First-principles data

RbAg2AuSe2 (space group Pnnm) by r2SCAN+rVV10 → calculated band gap 0.6 eV
KCoMoCl6 (space group C2) by DFT-HSE06 → calculated band gap 3.3 eV
SrHf(AsO4)2 (space group P-3) by DFT-HSE06 → calculated band gap 5.8 eV
RbSi3BO8 (space group C2) by DFT-r2SCAN → calculated band gap 5.9 eV
HfNbC2 (space group P4/mmm) by DFT-r2SCAN → calculated band gap 0.0 eV
Na3Pb2NpSe6 (space group C2/m) by DFT-HSE06 → calculated band gap 0.0 eV
CsNiPaSe3 (space group P21/m) by DFT-HSE06 → calculated band gap 1.2 eV
TaNSe (space group R-3m) by DFT-HSE06 → calculated band gap 0.6 eV
KPH2S2 (space group C2/c) by DFT-HSE06 → calculated band gap 4.6 eV
Cr(Se2O5)(HSeO3) (space group Pnma) by DFT-HSE06 → calculated band gap 4.6 eV
TlMnPuS3 (space group P21/m) by DFT-HSE06 → calculated band gap 2.1 eV
TeSe2 (space group R-3m) by DFT-HSE06 → calculated band gap 0.4 eV
C10H13ClN2O4S (space group C2/m) by DFT-HSE06 → calculated band gap 4.1 eV
C9H13ClNO2P (space group P-1) by DFT-HSE06 → calculated band gap 5.2 eV
Ca2EuSbBr3 (space group P4/mmm) by r2SCAN+rVV10 → calculated band gap 0.4 eV
Fe2P-type BaI2 by GW (G0W0@r2SCAN) → calculated band gap 5.0 eV
CuInO3 (space group R3m) by DFT-HSE06 → calculated band gap 0.0 eV
La2MgZrO (space group P4/mmm) by DFT-r2SCAN → calculated band gap 0.0 eV
Ba3AgBiO6 (space group R-3c) by DFT-HSE06 → calculated band gap 2.7 eV
CoPd2Se4 (space group C2/m) by DFT-HSE06 → calculated band gap 0.0 eV
PdPtGe (space group F-43m) by DFT-HSE06 → calculated band gap 0.0 eV
BiMnO(AsO4) (space group P-1) by DFT-HSE06 → calculated band gap 3.6 eV
PbMnSn2Cl8 (space group P-1) by DFT-HSE06 → calculated band gap 3.8 eV
SrAcAgTe3 (space group P21/m) by r2SCAN+rVV10 → calculated band gap 1.1 eV
AuIrS2 (space group R-3m) by DFT-HSE06 → calculated band gap 2.1 eV
LaTe2S (space group Cmcm) by DFT-HSE06 → calculated band gap 0.0 eV
RbNdO2 (space group R-3m) by GW (G0W0@r2SCAN) (remark: 4f levels left out) → calculated band gap 5.6 eV
Mg2FeTaO6 (space group R3) by DFT-HSE06 → calculated band gap 4.0 eV
HfAg3Zn12 (space group P4/mmm) by DFT-r2SCAN → calculated band gap 0.0 eV
C28H34N4O4 (space group P-1) by DFT-HSE06 → calculated band gap 3.3 eV
CaBi2O4 (space group R-3m) by DFT-HSE06 → calculated band gap 3.2 eV
CaTh(BO3)2 (space group R-3) by DFT-HSE06 → calculated band gap 6.8 eV